| Formula | Space group | Functional | Result |
|---|---|---|---|
| yttrium silicide YSi | No. 62 | r2SCAN | Y 4d electron count per atom (filled states) 2.2; yttrium 4d band centre (filled states only, Fermi level at zero) -2.08 eV; Si 3p electron count per atom (filled states) 3.0; silicon 3p band centre (filled states only, Fermi level at zero) -3.04 eV |
| Ca<sub>3</sub>La<sub>2</sub>Pt<sub>4</sub> intermetallic | No. 14 | r2SCAN | La 5d electron count per atom (filled states) 2.1; lanthanum 5d band centre (filled states only, Fermi level at zero) -2.64 eV; La 4f electron count per atom (filled states) 0.2; lanthanum 4f band centre (filled states only, Fermi level at zero) -2.46 eV; Pt 5d electron count per atom (filled states) 9.3; platinum 5d band centre (filled states only, Fermi level at zero) -3.20 eV |
| scandium copper telluride Sc<sub>5</sub>Cu<sub>2</sub>Te | No. 140 | r2SCAN | Te 5p electron count per atom (filled states) 4.6; tellurium 5p band centre (filled states only, Fermi level at zero) -4.73 eV |
| thorium ruthenium selenide Th<sub>2</sub>RuSe | No. 166 | r2SCAN+rVV10 | Se 4p electron count per atom (filled states) 4.5; selenium 4p band centre (filled states only, Fermi level at zero) -4.11 eV |